We ran our DFT code (r²SCAN) on GaP, doped with 10^18.95 cm⁻³ Be, grown at 1000 °C with anion share 0.55 and found that its base-10 logarithm of the hole concentration per cm³ is 18.95, its acceptor binding energy is 0.0392 eV, its log10 of the compensating charge concentration in cm⁻³ is 13.28 and its supersaturation expressed as a chemical potential difference is -0.643 eV. We ran DFT-r2SCAN on CrFeP2 (space group P63/mmc) and found that its ΔEf is -0.36 eV per atom. We ran r²SCAN+rVV10 on the (001) surface of Ba3SiO (space group Pnma) and found that its surface energy γ is 0.63 J/m^2. When a neutral oxygen vacancy in KSbO3-type potassium bismuthate (O-rich) is calculated with DFT-r2SCAN, the defect formation energy is 1.57 eV. When GaP–InP alloy (45% InP) doped with Be to 10^18.27 cm⁻³, grown at 1000 °C, anion share 0.55 and a hydrogen partial pressure of 10^−1 bar, with a post-growth anneal at 475 °C is calculated with HSE (33% exact exchange) defect and phase energies in mass action, the supersaturation expressed as a chemical potential difference is -0.163 eV. We ran HSE06 level and multiphonon plus radiative capture, with detailed balance on Li paired with O in Al20Ga16N36 and found that its DLTS peak temperature Tm is 480 K. When a MgNi3B2(10-10) slab (space group P6222, hexagonal) is calculated with DFT-r2SCAN (remark: on the MgNi side of (10−10), nearest to Ni), the r2SCAN dissociative adsorption energy of H2 (adjacent fragments) is -1.56 eV. When FeRu4Si5 (space group R-3m) is calculated with DFT-r2SCAN, the mean atomic volume is 12.0 Å3/atom. We ran r²SCAN+rVV10 on Cs2Sn2S3 (space group I213) and found that its net magnetic moment μ is 0.00 Bohr magnetons per atom. When NdNi2P2 (space group I4/mmm, tetragonal) is calculated with DFT-r2SCAN (remark: 4f moments left out), the net magnetic moment μ is 0.00 Bohr magnetons per atom. When defect chalcopyrite zinc thiogallate is calculated with a fit to the RPA's screening (on r²SCAN's bands), the range-separation parameter is 1.29 Å⁻¹. When ZrNiGa (space group P-62m, hexagonal) is calculated with DFT-r2SCAN, the density ρ is 7.82 g cm⁻³, the energy of cohesion is 5.09 eV per atom and the total DOS at the Fermi energy is 0.29 per eV per atom. We ran DFT-r2SCAN on the (211) surface of ZrOS (space group P213) and found that its surface energy γ is 1.10 J/m^2. We ran VASP (PBEsol with hybrid band edges) on GaSe, doped with 10^20.5 cm⁻³ P, grown at 500 °C with anion share 1 and 10^0 bar of hydrogen, annealed at 500 °C and found that its base-10 logarithm of the hole concentration per cm³ is 18.98, its log10 of the compensating charge concentration in cm⁻³ is 16 and its supersaturation expressed as a chemical potential difference is 0.433 eV. When PbInI3 (space group Cmcm) is calculated with DFT-HSE06, the theoretical direct gap Eg^dir is 2.62 eV, the density ρ is 5.50 g cm⁻³ and the formation energy ΔEcp relative to the most competing phases is 12 meV per atom. When Si: silicon with 1 B and 1 Sb added, and 4 Si removed, structure 533a60 is calculated with our DFT code (PBEsol), the E − E_initial is -1.36 eV.